DFT results

Q: What does DFT-r2SCAN give for Sn replacing As (site 2 of 2) in In5P2As3 (space group F222, orthorhombic) (1 in 9)?
A: The lattice constant a is 6.025 Å, the lattice constant b is 6.030 Å, the lattice constant c is 30.62 Å, the mean distance from the doped site to its 4 nearest neighbours is 2.759 Å and the change in volume per atom is 1.611 %.

Task: estimate the MS-B86bl result for the (100) facet of Cs2PbF2Cl2 (space group I4/mmm, tetragonal) (9.7 Å film).
Answer: ionization energy 5.25 eV

Task: estimate the PBEsol+D3(BJ) result for the (110) facet of MgCdSSe (space group P4/mmm, tetragonal) (16.3 Å film) (remark: doubtful: it includes the strain energy of another functional's geometry).
Answer: surface energy 0.69 J/m²

Q: What does DFT-PBEsol give for La replacing Y (next to 3 As and 3 Bi) in Y6As2SbBi3 (space group P-1, triclinic) (1 in 18)?
A: The substitution energy is -0.01 eV.

Experiment gives undoped MgGeP2 (sphalerite, F-43m) a band gap of 2.0 eV.
Q: What does TASK give for Sb replacing P in MgGeP2 (space group P-4m2, tetragonal) (1 in 16)?
A: The calculated widest gap near the Fermi level is 0.584 eV and the calculated gap between filled and empty levels is 0.584 eV.

Q: What does DFT-r2SCAN give for a neutral Ru-on-Ti antisite defect in TiMnRuSi (space group F-43m, cubic) (32-atom cell)?
A: The density of states within about 0.4 eV of the Fermi level is 0.444 states/eV per atom, the spin polarisation near the Fermi level is -79.11 %, the net spin moment of the cell is 7.969 μB and the largest spin moment on one atom is 1.846 μB.

Q: What does DFT (LDA) give for the (110) surface of Rh5Cu (space group P4/mmm) (5.7 Å film) (remark: doubtful: it includes the strain energy of another functional's geometry)?
A: The surface energy is 2.86 J/m².

Task: estimate the rev-vdW-DF2 result for Sn8Se7S (space group P1, triclinic).
Answer: volume 26.8 Å³ per atom